Simulation summary

With r2SCAN + a Boltzmann size-effect model, we obtain for iridium(IV) oxide (#136) (J ∥ [001] on (100), single crystal, Fuchs-Sondheimer-type diffuse surfaces with p = 0) (remark: not checked against measurements; its bulk resistivity comes from a calculation that missed its lab check) a ρ_film (5 nm, 295 K) of 30.9 μΩ cm, a ρ_film (10 nm, 295 K) of 21.8 μΩ cm and a ρ_film (20 nm, 295 K) of 16.9 μΩ cm.

Calculations on the reaction imidazole → N2C3H3* + H* (by N-H scission, opening one of the surface's Si-O bonds) on amorphous SiO₂ film surface with an areal OH density of 4.1/nm² (1.45 nm² surface unit cell) with r2SCAN+rVV10 (remark: not checked against measurements; one patch of a glass that a learned potential made; the slab has a lower form) yield a reaction energy before product desorption, relative to the separated reactants of -0.16 eV.

Calculations on an In atom (bonded to 4 O; 3.88 Å from the defect) at interstitial H (charge -1; as a hydroxyl; nearest metals Zn at 2.6 Å, In at 2.8 Å, In at 2.8 Å, Zn at 2.9 Å and Zn at 3.1 Å) in InGaZnO₄ (amorphous, low density, 4.75 g/cm³) with r²SCAN (remark: such values missed their lab check, which had only other elements; a learned potential made the glass; it may ionize in a larger cell; metals trap two of the electrons, and in HSE06 such forms are almost never as stable as charge +1) yield a C_Q(¹¹⁵In) of -272 MHz and an asymmetry ηQ of the quadrupole coupling tensor of 0.23.

Calculations on Mg2Ir5GeB2 (P4/mbm) (r2SCAN structure) with r2SCAN+SOC + Boltzmann transport with a constant relaxation time (remark: the same calculation in r2SCAN missed its lab check on Hall coefficients for a constant mean free path; a component's sign depends on the scattering that is assumed; so anisotropic that a polycrystal's value can lie far from the mean) yield an ordinary Hall coefficient for B ∥ a and ωcτ ≪ 1 at 295 K (RH < 0 for electrons) of 3.11 ×10⁻¹⁰ m³/C, a low-field ordinary Hall coeff. (295 K, B ∥ c, n-type negative) of 12.8 ×10⁻¹⁰ m³/C and a direction-averaged ordinary low-field Hall coefficient RH at 295 K (negative for electrons) of 6.33 ×10⁻¹⁰ m³/C.